DFT results

r²SCAN gives the scandium osmium antimonide Sc6OsSb2 (P-62m) a shear modulus of elasticity of 47 GPa and a Young's modulus of 119 GPa.